rev-vdW-DF2 gives the reaction Al(N(CH3)2)2(dmap)* → Al(N(CH3)2)2* + dmap* on Al-terminated Ni2Al3(10-11) (dmap: 1-dimethylamino-2-propoxide) (remark: the barrier may be too low, as DFT didn't follow the whole path) a Al-O distance in the transition state (breaking bond) of 3.19 Å, a magnitude of the transition state's imaginary frequency (rigid slab) of 41 cm-1, a net Bader charge on the adsorbate in the transition state of -1.66 e and a zero-point correction to the forward barrier of -0.02 eV.

rev-vdW-DF2 predicts that the reaction Al(N(CH3)2)(acac)* → Al(N(CH3)2)* + acac* on Al/Cu-terminated η2-CuAl(001) (axes b < c < a) (acac: acetylacetonate) has a Al-O distance in the transition state (breaking bond) of 2.50 Å, a magnitude of the transition state's imaginary frequency (rigid slab) of 55 cm-1, a net Bader charge on the adsorbate in the transition state of -1.52 e and a zero-point correction to the forward barrier of -0.11 eV.